DFT results

α-cristobalite SiO2(101) with 4.9 single silanols per nm², reaction O-Si(SiCl3)Cl2* + H2 → O-SiH(SiCl3)Cl* + HCl (co-reactant's ligand exchange; following O-H* + Si2Cl6 → O-Si(SiCl3)Cl2* + HCl; the grafted Si is bonded to one O of the surface; SiCl3 = trichlorosilyl), 1.63 nm² cell by transition-state theory on rev-vdW-DF2//r2SCAN+rVV10 (remark: r2SCAN+rVV10 missed its lab check on barriers) => log10 of the barrier-crossing rate in s⁻¹ per vacant site from the gas phase at 100 °C and 1 Torr -21.9, log10 of the barrier-crossing rate in s⁻¹ per vacant site from the gas phase at 200 °C and 1 Torr -16.4, log10 of the barrier-crossing rate in s⁻¹ per vacant site from the gas phase at 300 °C and 1 Torr -12.9, log10 of the barrier-crossing rate in s⁻¹ per vacant site from the gas phase at 400 °C and 1 Torr -10.4